Simulation summary

[r²SCAN] MgAu6In in Amm2: N(EF) with SOC = 0.30 per eV per atom
[r²SCAN] Nb2Fe3Ni in P63/mmc: imaginary part of the interband dielectric function at 3 eV = 17, imaginary part of the interband dielectric function at 5 eV = 10
[r2SCAN+rVV10] PdIrSe6 in P-1: average Bader charge of Pd = 0.18 e, average Bader charge of Ir = 0.25 e, average Bader charge of Se = -0.07 e
[r²SCAN] Ti4CNS2 in P-3m1: S-site Vzz = 2.65 ×10²¹ V/m², ηQ(S) = 0.00, magnitude of e²qQ/h at the S site = 4.45 MHz, highest-frequency S NQR line = 2.23 MHz
[r²SCAN] Ba2Cu3O6 in P2/m: effective electron mass at 7° to the [101] direction = 1.0 mₑ, effective electron mass at 14° to the [10−1] direction = 4.2 mₑ, electron mass parallel to the b-axis = 6.3 mₑ
[r²SCAN] Hf2ON2 in P1: E_hull = 0.0 meV per atom, cohesive energy (E_coh) = 7.50 eV atom⁻¹, mass per unit volume = 10.49 g cm⁻³, SOC-corrected formation energy = -2.464 eV atom⁻¹
[r2SCAN+rVV10] CH7N5O3 in P-1: E_hull = 334 meV per atom, cohesive energy (E_coh) = 3.88 eV atom⁻¹, mass per unit volume = 1.69 g cm⁻³
[r²SCAN] Au12Zn3Al in P4/mmm: reflectance at a wavelength of 450 nm = 52 %, reflectance at a wavelength of 550 nm = 54 %, reflectance at a wavelength of 633 nm = 68 %, reflectance at a wavelength of 650 nm = 73 %
[r²SCAN] Sc2Pd4In3 in P-3m1: wavelength of the reflectance dip = 490 nm, dip reflectivity R_dip = 38 %
[r²SCAN] Pt5Ag2Zn in I4/mmm: shear modulus μ = 56.1 GPa, E = 154 GPa, ν = 0.37, mass per unit volume = 16.9 g cm⁻³, bulk modulus = 195 GPa, elastic anisotropy (universal index) = 0.67
[r²SCAN] Ti2IrPt in Cmmm: absorption cross section per unit volume of a small sphere in water from 400 to 700 nm = 11 μm²/μm³, absorption cross section per unit volume of a small sphere in water from 700 to 1350 nm = 5.2 μm²/μm³
[r²SCAN] Ca2ZrPt4Ga3 in P-4m2: DOS at the Fermi level = 0.51 per eV per atom
[r²SCAN] Sn2O3 in R-3: r2SCAN band gap before spin-orbit correction = 2.73 eV
[r²SCAN] Sc14HfNb in Amm2: plasma frequency = 1.81 eV, rms electron group velocity at EF = 1.70 ×10⁵ m/s, ρλ = 28.1 ×10⁻¹⁶ Ω m², plasma frequency along the direction where it is lowest = 1.43 eV, largest principal plasma frequency = 2.16 eV, ρλ along the most favorable axis = 21.3 ×10⁻¹⁶ Ω m²
[r²SCAN] K3NpO4(O2)2 in P21/c: electron density-of-states effective mass = 38 mₑ, conduction band effective density of states Nc at 300 K = 5.9e+21 per cm³, energy offset of the next same-spin conduction band = 0.00 eV, mh = 50 mₑ, effective hole mass for density of states calculations = 19 mₑ, valence band effective density of states Nv at 300 K = 2e+21 per cm³
[r2SCAN+rVV10] Sr2Ca2Bi2Se in I4/mmm: VB1–VB2 splitting = 0.11 eV
[r2SCAN+U] Cs2VF4 in I4/mmm: net magnetization = 0.0 μ_B/atom
[r²SCAN] Fe3S4 in P-1: average Bader charge of Fe = 0.99 e, average Bader charge of S = -0.74 e
[r²SCAN] half-Heusler UPtSn: imaginary part of the interband dielectric function at 3 eV = 9.7, imaginary part of the interband dielectric function at 5 eV = 15
[r²SCAN] MoPt3 in Pmmn: product of resistivity and electron mean free path along the least favourable axis = 46.6 ×10⁻¹⁶ Ω m²
[r²SCAN] La4RhAu in P4/mcc: shear modulus μ = 7.3 GPa, E = 20.8 GPa, ν = 0.43, mass per unit volume = 7.99 g cm⁻³, bulk modulus = 48.5 GPa, elastic anisotropy (universal index) = 1.8
[r²SCAN] Hf2TiNbC4 in P2/m: magnitude of e²qQ/h at the Nb site = 11.9 MHz, highest-frequency Nb NQR line = 1.82 MHz
[r²SCAN] Li3AmO4 in I4/mmm: electron effective mass in the ab plane = 4.2 mₑ
[r²SCAN] Cs3Te2OF10 in I4/mmm: splitting between the top valence band and the next same-spin band = 1.13 eV